[r2SCAN meta-GGA] chromium vanadium molybdenum oxide (CrV2MoO6) [R3, no. 146] (remark: doubtful: it includes the strain energy of another functional's geometry): heat of formation = -2.32 eV per atom
[r2SCAN+D3(BJ)] C4H20Cl6Ir2O6 [P-1], at 2 GPa (remark: doubtful): directional harmonic mean hole mass ⟨1/mh*⟩⁻¹ = 4.975 m_0
[r2SCAN+rVV10] intermetallic TaPd5Zn4 [P4/mmm, no. 123]: density of states within about 0.2 eV of the Fermi energy = 0.313 states/eV per atom
[DFT-LDA] C10H6Se2 [P-1], at 1.5 GPa: calculated Eg^dir = 2.134 eV
[SevenNet-0 (machine-learned potential)] Ag2GeTe3 [Cmc21, no. 36]: bulk modulus = 36 GPa
[r2SCAN meta-GGA] intermetallic Yb2AgAuIn4 [Amm2, no. 38], -1.5% uniaxial deformation along [010]: atomic volume = 23.3 Å³ per atom
[r2SCAN meta-GGA] tantalum vanadium carbide (TaV2C2) [R-3m, no. 166], under biaxial strain of -0.8% in the (11-20) plane: atomic volume = 11.0 Å³ per atom
[SevenNet-0 (machine-learned potential)] magnesium cadmium copper oxide (MgCdCu4O6) [Pmm2, no. 25]: Voigt–Reuss–Hill shear modulus = 31.28 GPa, Young's modulus (Voigt–Reuss–Hill average) = 82.08 GPa, VRH Poisson's ratio = 0.312, longitudinal sound speed in the polycrystalline material = 4.401 km/s, shear sound speed (polycrystalline) = 2.301 km/s, Debye temperature (elastic) = 340.5 K
[B3PW91] beryllium cadmium sulfide (BeCd4S5) [I-4, no. 82]: calculated band gap = 2.90 eV
[RPA@PBEsol] Mo3MnIn2C2 [P3m1] (remark: doubtful: it includes the strain energy of another functional's geometry): heat of formation = -0.04 eV per atom
[PET-MAD-S 1.6 (machine-learned potential)] Na2SnTe3 [Cmc21]: heat of formation = -0.67 eV per atom
[r2SCAN meta-GGA] Cr8Os [I4/mmm]: crystallographic density Dx = 9.634 g/cm³, average nearest-neighbor distance = 2.419 Å, unit-cell parameter a = 8.561 Å, cell parameter along the c axis = 2.851 Å, ⟨dNN⟩ (Os site, 14-fold coordination) = 2.672 Å
[DFT (PBEsol)] Nb2Ni [Fmmm], Fmm2 order: density of states within about 0.4 eV of the Fermi energy = 0.852 states/eV per atom, ΔE vs. Fmmm order = 0.001 meV per atom
[r2SCAN meta-GGA] vanadium rhodium silicide (V5RhSi2) [P-4m2, no. 115]: heat of formation = -0.61 eV per atom
[DFT-LDA] sodium gallium selenide (NaGaSe2) [Ibam, no. 72], constrained to the AgGaSe2 lattice (remark: doubtful): directional harmonic mean hole mass ⟨1/mh*⟩⁻¹ = 0.467 m_0
[r2SCAN+D3(BJ)] CClP [I4mm, no. 107]: atomic volume = 32.1 Å³ per atom
[r2SCAN meta-GGA] intermetallic Ti2W3Ni [C2, no. 5], at 2 GPa: longest Ti bond length in the first coordination shell = 3.029 Å, relative volume variation = -0.918 %
[LAK] cubic SrTiO3 [Pm-3m], +3% shear strain between [001] and [110]: directional harmonic mean hole mass ⟨1/mh*⟩⁻¹ = 1.211 m_0, median optical transition energy E_med = 6.426 eV, strain energy = 4.196 meV per atom, τ = 3.655 GPa
[PET-OMAD-S (machine-learned potential)] Cs2SiAsP [Ima2]: bulk modulus = 17 GPa
[r2SCAN meta-GGA] MgZrCd [P4/nmm]: elastic stiffness constant C33 = 84.04 GPa, elastic stiffness constant C44 = 59.33 GPa, longitudinal sound speed in the polycrystalline material = 4.453 km/s
[TM] intermetallic Fe3Co2PdNi6 [Pmm2, no. 25]: net magnetic moment μ = 1.31 μB/atom
[vdW-DF-C09] intermetallic BaLi2Ga [R-3m, no. 166]: bulk modulus = 22 GPa
[DFT (PBEsol)] platinum manganese lead oxide (PtMnPb2O6) [R-3, no. 148]: atomic volume = 11.9 Å³ per atom
[DFT (PBEsol)] indium aluminum phosphide (In2Al3P5) [R3m, no. 160]: atomic volume = 22.4 Å³ per atom
[HSE06 hybrid DFT] Zn3SnSi2O8 [C2/m, no. 12]: calculated band gap = 3.21 eV
[SevenNet-l3i5 (machine-learned potential)] La3TaS7 [Cmcm]: heat of formation = -1.78 eV per atom
[MS1] barium aluminum hafnium oxide (BaAl2HfO6) [R32, no. 155]: calculated band gap = 3.56 eV
[HSEsol] intermetallic Hf5Mn4Cu [P4/mmm, no. 123], +1.2% uniaxial deformation along [110]: density of states within about 0.2 eV of the Fermi energy = 0.613 states/eV per atom, spin polarisation in the vicinity of the Fermi level = -42.99 %, largest on-site spin moment = 3.341 μB
[r2SCAN+D3(BJ)] V2Pt3S6Se4 [P3m1, no. 156]: net magnetic moment μ = 0.15 μB/atom
[TPSS] C20H16 [P-1, no. 2], at 4.5 GPa (remark: doubtful): directional harmonic mean hole mass ⟨1/mh*⟩⁻¹ = 2.236 m_0
[r2SCAN meta-GGA] TaGe2 (tantalum digermanide) [C2/m, no. 12]: density of states within about 0.2 eV of the Fermi energy = 0.509 states/eV per atom
[HSE06 hybrid DFT] magnesium cadmium zinc sulfide (MgCd3Zn2S6) [P3m1, no. 156]: unit-cell parameter a = 4.025 Å, cell parameter along the c axis = 19.82 Å, crystallographic density Dx = 4.089 g/cm³, average nearest-neighbor distance = 2.441 Å, smallest first-neighbour distance of cadmium = 2.513 Å, longest Cd bond length in the first coordination shell = 2.548 Å